Calculated properties

Formula  Space group  System  Method  Remark  Result
C₅Hf₂NbTa₂(110)  I4/mmm, No. 139  slab thickness = 9.0 Å  r2SCAN+D3(BJ)-ATM  -  WF 3.4 eV
AgPdPt₂Sc₄  R3̄m, No. 166  neutral Sc monovacancy (8-fold site), 32-atom supercell, referenced to the pure elements  HSE06  doubtful: it includes the strain energy of another functional's geometry  formation energy E_f 2.0 eV
B₂CrV  Amm2, No. 38  Mo-for-vanadium substitution, substituted fraction x = 1/7  r2SCAN  -  substitution energy E_sub 1.1 eV
O₁₂Y₄Zr₃  P1̄, No. 2  Hf-for-Zr substitution (site 2 of 2), substituted fraction x = 1/6  HSE06  -  a 6.295 Å; b-axis length 6.351 Å; lattice constant c 6.547 Å; average distance from the dopant site to its 6 nearest neighbors 2.106 Å; volume change per atom -0.060 %